Calculated properties

At the AM05 level, a neutral Al monovacancy in Ca2GaAl (space group Cmcm) (32-atom simulation cell) shows a density of states within about 0.4 eV of the Fermi level of 0.616 states/eV per atom.
At the TM level, KNaCd2BiSb (space group Cm) shows a density of states within about 0.4 eV of the Fermi level of 0.093 states/eV per atom.
At the WC level, a Ga-for-Al substitution (site 2 of 4) in Hf3NbAl8 (space group Cm) (substitution level 1/24) shows a density of states within about 0.4 eV of the Fermi level of 0.418 states/eV per atom.
According to r2SCAN+SOC, Sr2MgCu3As4 (space group P-4m2) has a density of states within about 0.4 eV of the Fermi level of 0.151 states/eV per atom.
According to BEEF-vdW, TaNiPdAu (space group F222) has a density of states within about 0.4 eV of the Fermi level of 0.720 states/eV per atom and an energy of mixing from TaPd2Au and TaNi2Au in the I4/mmm structure of 32.84 meV/atom.
According to DFT-HSE06, a neutral W-on-Sn antisite (next to 5 S and 1 Se) in WSn3S5Se3 (space group Cm) (24-atom simulation cell) has a density of states within about 0.4 eV of the Fermi level of 0.114 states/eV per atom.
According to optPBE-vdW, Ag2CuSnS4 (space group I-4) has a density of states within about 0.4 eV of the Fermi level of 0.574 states/eV per atom.
At the r2SCAN+D3(BJ)-ATM+SOC level, Hf4SSe4Te3 (space group P1) shows a density of states within about 0.4 eV of the Fermi level of 0.187 states/eV per atom.
According to HSEsol, LaNiBi (space group P6_3/mmc) has a density of states within about 0.4 eV of the Fermi level of 0.335 states/eV per atom.
According to DFT-r2SCAN, a neutral Pd-on-Sc antisite in Sc3Pd2Al3Si (space group P31m) (54-atom simulation cell) has a density of states within about 0.4 eV of the Fermi level of 0.415 states/eV per atom.
At the DFT-r2SCAN level, YRh3P (space group I4mm) (remark: doubtful: the average over energy may be far from the value at the Fermi level itself, and can even change the other way) shows a density of states within about 0.4 eV of the Fermi level of 0.573 states/eV per atom.
According to HSEsol, a Te-for-Se substitution in Sc5SeS4 (space group R-3m) (substitution level 1/4) has a density of states within about 0.4 eV of the Fermi level of 0.428 states/eV per atom.
At the DFT-r2SCAN level, Ti4VGe3 (space group I4/mcm) shows a density of states within about 0.4 eV of the Fermi level of 0.778 states/eV per atom.
At the DFT-PBEsol level, Pb substituting for Co in Ta2Co (space group I4/mcm) (1 in 8) shows a density of states within about 0.4 eV of the Fermi level of 0.940 states/eV per atom.
At the DFT-PBEsol level, Ca2Ir4InGe3 (space group C222) shows a density of states within about 0.4 eV of the Fermi level of 0.422 states/eV per atom.
At the DFT (LDA) level, Y2Fe3Al (space group R-3m) shows a density of states within about 0.4 eV of the Fermi level of 1.048 states/eV per atom, a spin polarisation near the Fermi level of -15.64 % and a largest spin moment on one atom of 1.362 μB.
According to r2SCAN+SOC, a neutral Zr vacancy in Zr2S (space group P63/mmc) (24-atom cell) has a density of states within about 0.4 eV of the Fermi level of 0.587 states/eV per atom.
According to DFT (LDA), a neutral Al-on-Fe antisite (site 2 of 2) in UFe8Al4 (space group C2/m) (26-atom cell) (remark: doubtful) has a density of states within about 0.4 eV of the Fermi level of 1.087 states/eV per atom, a spin polarisation near the Fermi level of -18.27 %, a net spin moment of the cell of 18.84 μB and a largest spin moment on one atom of 1.951 μB.
At the HSEsol level, MgY3C (space group Pm-3m) shows a density of states within about 0.4 eV of the Fermi level of 0.759 states/eV per atom.
According to DFT-HSE06, a Ta-for-Hf substitution (site 2 of 2) in Hf4ZnGeC2 (space group P-6m2) (substitution level 1/16) has a density of states within about 0.4 eV of the Fermi level of 0.284 states/eV per atom.
At the rSCAN level, Ta2GaC (space group R3m) shows a density of states within about 0.4 eV of the Fermi level of 0.302 states/eV per atom.
According to rMS-RPBEl, Ru substituting for Fe in FeNiGa2 (space group P4/mmm) (1 in 8) has a density of states within about 0.4 eV of the Fermi level of 0.536 states/eV per atom, a spin polarisation near the Fermi level of -24.22 %, a net spin moment of the cell of 13.54 μB and a largest spin moment on one atom of 2.364 μB.
According to DFT-PBEsol, a K-for-Sr substitution in Sr2ScPd7P3 (space group I-4m2) (substitution level 1/4) has a density of states within about 0.4 eV of the Fermi level of 0.429 states/eV per atom.
According to HSE12s, a La-for-Sr substitution in SrCoGa5 (space group P4/mmm) (substitution level 1/4) has a density of states within about 0.4 eV of the Fermi level of 0.304 states/eV per atom.
At the DFT-r2SCAN level, a neutral Al monovacancy (site 1 of 4) in In2Al4N3P3 (space group P1) (24-atom simulation cell) shows a density of states within about 0.4 eV of the Fermi level of 0.116 states/eV per atom.
According to DFT-r2SCAN, a neutral Nb monovacancy (site 2 of 3) in Hf3Nb3TiC7 (space group Cm) (42-atom simulation cell) has a density of states within about 0.4 eV of the Fermi level of 0.224 states/eV per atom.
According to DFT-PBEsol, a P-for-C substitution (site 1 of 2) in Nb4GaC3 (space group P6_3/mmc) (dopant: P, 4.17%) has a density of states within about 0.4 eV of the Fermi level of 0.314 states/eV per atom.
At the DFT-HSE06 level, a neutral Pt monovacancy (site 4 of 5) in Pt5Cu3 (space group P1) (24-atom simulation cell) shows a density of states within about 0.4 eV of the Fermi level of 0.550 states/eV per atom.
At the DFT-PBEsol level, ScZrF6 (space group Fm-3m) shows a density of states within about 0.4 eV of the Fermi level of 0.566 states/eV per atom.
At the MVS level, NbPtCuNi3 (space group R3m) (remark: doubtful: the average over energy may be far from the value at the Fermi level itself, and can even change the other way) shows a density of states within about 0.4 eV of the Fermi level of 0.644 states/eV per atom.
At the r2SCAN+rVV10 level, a Si-for-Ge substitution (8-fold site) in Pd25Ge9 (space group P-3) (substitution level 1/9) shows a density of states within about 0.4 eV of the Fermi level of 0.405 states/eV per atom.
According to optB88-vdW, a substitutional Ni atom in bcc elemental tantalum (substitution level 1/32) (remark: doubtful) has a density of states within about 0.4 eV of the Fermi level of 1.244 states/eV per atom.